First-principles data

Q: What does r2SCAN meta-GGA give for an O atom (bonded to 1 Ga and 2 Zn; 3.21 Å from the defect) at an O vacancy holding two H (charge +2; as one H on metal and a hydroxyl; the missing O was bonded to 1 In, 2 Ga and 1 Zn; nearest metals Zn at 1.8 Å, In at 2.0 Å, Ga at 2.4 Å, Ga at 2.8 Å and Ga at 3.2 Å) in non-crystalline In–Ga–Zn oxide with [In]:[Ga]:[Zn] = 1:2:1 (remark: such values missed their lab check; a learned potential made the glass; includes a lasting rearrangement of the glass)?
A: The ¹⁷O NMR quadrupolar coupling parameter C_Q is 4.95 MHz and the electric-field-gradient (EFG) asymmetry η is 0.50.

Task: estimate the r²SCAN+rVV10 result for H2S adsorbed on a free monolayer of WSe2 (coverage 0.66 per nm², intact).
Answer: distortion energy of the surface on adsorption 0.00 eV, distortion energy of the adsorbate, E_dist,ads 0.00 eV, interaction term of the adsorption energy, with adsorbate and surface in their deformed geometries -0.16 eV, adsorption energy contribution from nonlocal vdW correlation -0.11 eV, ΔE_ZPE on adsorption 0.02 eV and highest-frequency harmonic mode of the adsorbate 2695 cm^-1